First-principles data

* bare Cu(111), (cyclopentadienyl)trimethoxohafnium adsorbed on a full inhibitor layer of acetylacetone (enol) (bound by Hacac → C5H7O2* + ½ H2; 2.7 per nm²), 1.48 nm² cell: optB88-vdW//r²SCAN+rVV10 (remark: not checked against measurements; the inhibitors move aside, over an unknown barrier) non-dissociative adsorption energy (negative if bound) -0.82 eV
* wurtzite CoO(0001) with 5.7 bridging OH per nm² (a model of cobalt's native oxide), bis(ethylcyclopentadienyl)ruthenium adsorbed on a full inhibitor layer of (dimethylamino)trimethylsilane (bound by SiMe3(NMe2) + H* → SiC3H9* + C2H7N; 2.8 per nm²), 1.40 nm² cell: r²SCAN+rVV10 (remark: not checked against measurements) non-dissociative adsorption energy (negative if bound) -0.59 eV